Simulation summary

r2SCAN+D3(BJ) gives Sb7PS12 (space group #6) a hole effective mass (harmonic mean over directions) of 1.087 m_e.

rMS-RPBEl predicts that NiPdFe (space group #38) (remark: doubtful: it includes the strain energy of another functional's geometry) has an enthalpy of formation of -0.09 eV atom⁻¹.

GFN1-xTB (tight binding) gives Al6AsP5 (space group #8) (-2% uniaxial strain along [001]) a volume per atom of 21.2 Å^3/atom.

PBEsol+D3(BJ) predicts that GaSe (space group #216) has an electronic density of states near the Fermi level (within about 0.2 eV) of 0.841 states/eV per atom, an average electron speed at the Fermi level of 4.055 10⁵ m/s and an energy per atom referenced to the I4/mmm structure of 333.9 meV per atom.

HSE predicts that NbNaS2 (space group #187) (-2% biaxial strain in the (0001) plane) has an εzz (z normal to the (0001) plane) of 0.923 %.

optB88-vdW gives InCdZn2Ca2Ba (space group #160) a volume per atom of 28.9 Å^3/atom.

mTASK gives Pb6ZnBa (space group #123) an electronic density of states near the Fermi level (within about 0.2 eV) of 0.361 states/eV per atom.

WC predicts that Mg2SnTe4 (space group I-42m) (remark: doubtful) has a me* of 0.21 m_e.

PET-OMat-S (machine-learned potential) gives Pd2CuAuZn (space group Cmcm) an enthalpy of formation of -0.30 eV atom⁻¹.

DFT-LDA predicts that PtCuMnMg (space group #216) (remark: not the ground state) has a volume per atom of 13.7 Å^3/atom.

PET-OMAD-S (machine-learned potential) gives Zr2MoGe2 (space group P4/mbm) a bulk modulus B0 of 155 GPa.

GGA-PBEsol gives V3Mo3Ge2 (space group Pmm2) an enthalpy of formation of -0.36 eV atom⁻¹.

GGA-PBEsol gives CsRb2RhO4 (space group I-4m2) (-2% uniaxial strain along [001]) an electronic density of states near the Fermi level (within about 0.2 eV) of 0.492 states/eV per atom, a spin polarization near EF of 99.31 %, a largest atomic spin magnetic moment of 0.898 μB, a strain energy Es of 1.037 meV per atom and a σ (uniaxial, tension positive) of -0.683 GPa.

GGA-PBEsol gives Pb7SSe4Te2 (space group #166) (-0.8% uniaxial strain along [11-20]) (remark: doubtful: the gap is so narrow that the bands may be inverted) a hole effective mass (harmonic mean over directions) of 0.103 m_e.

r2SCAN+D3(BJ) predicts that Al2Ga4P3As3 (space group #6) (remark: doubtful: it includes the strain energy of another functional's geometry) has an enthalpy of formation of -0.53 eV atom⁻¹.

rev-vdW-DF2 predicts that CuIn2GeO5 (space group #156) (remark: doubtful: the cells may be in different spin or electronic states, so their differences needn't come from the stated change) has an electronic density of states near the Fermi level (within about 0.2 eV) of 0.425 states/eV per atom.